DFT results

compound & space group & functional & remark & mixing enthalpy with respect to Pm3̄m BaTiO₃ and Pm3̄m SrTiO₃ [meV/atom] \\
\hline
Ti₃Sr₂BaO₉ & No. 164 & SevenNet-0 (machine-learned potential) & doubtful: the cell and its end members may not have kept one structure & 4.793 \\